DFT results

A neutral Ba interstitial in Ba3MgTaNbO9 [P3m1] (30-atom cell, from the pure elements) was studied in r²SCAN+D3(BJ) (remark: doubtful: the cell isn't fully relaxed), where its formation enthalpy equals 8.40 eV.
Within PBEsol, V<sub>Y</sub><sup>0</sup> (3-fold site) in GaS<sub>3</sub>Te<sub>4</sub>Y<sub>8</sub> [No. 166] (32-atom supercell, elemental reference states) is found to have a formation enthalpy of 1.85 eV.
A neutral Na vacancy (site 1 of 2) in KNa2ScI6 [R3] (30-atom cell, from the pure elements) was studied in r²SCAN+D3(BJ) (remark: doubtful: it includes the strain energy of another functional's geometry), where its formation enthalpy equals 3.83 eV.
Within optPBE-vdW, V<sub>Ga</sub><sup>0</sup> (next to 1 As, 1 P and 2 Sb) in ordered GaP<sub>0.25</sub>As<sub>0.25</sub>Sb<sub>0.5</sub> [No. 38] (32-atom supercell, elemental reference states) (remark: doubtful: it includes the strain energy of another functional's geometry) is found to have a formation enthalpy of 1.72 eV.
A neutral N interstitial in Rh3Cu5 [R-3m] (32-atom cell, Rh-rich) was studied in r2SCAN, where its formation enthalpy equals 0.58 eV.
Ta<sub>Pt</sub><sup>0</sup> (site 1 of 4) in NiPt<sub>9</sub>Ta<sub>2</sub> [No. 123] (24-atom supercell, elemental reference states) was studied in PBEsol, where its formation enthalpy equals -1.63 eV.
Within HSE06, V<sub>Cl</sub><sup>0</sup> (site 2 of 2) in ordered MnClBr<sub>0.5</sub>I<sub>0.5</sub> [No. 8] (24-atom supercell, elemental reference states) (remark: doubtful: it includes the strain energy of another functional's geometry) is found to have a formation enthalpy of 4.05 eV.
Pd<sub>Ge</sub><sup>0</sup> in BaGePd<sub>2</sub> [No. 194] (32-atom supercell, elemental reference states) was studied in PET-OMat-S (machine-learned potential), where its formation enthalpy equals 0.75 eV.